We ran DD-PBE0 on HSE06 geometries on F on O's site next to a vacancy of O in hexagonal La2O3 (P-3m1) (charge -3, spin 1, on the O site with 6 La at a mean 2.73 Å and the O site with 4 La at a mean 2.39 Å, about C1 symmetry, nucleus: La with 5 O at 2.36 to 3.12 Å and 1 F at 2.94 Å, 3.84 Å from the atom with the most spin) (remark: hardly checked against measurements for such a metal; the ground state is unsure; the orbital term is left out, and may be large; the isotropic part lacks core polarization) and found that its isotropic hyperfine constant a_iso of ¹³⁹La is 53.0 MHz and its anisotropic ¹³⁹La hyperfine coupling constant b (A∥ = a + 2b) is 6.89 MHz.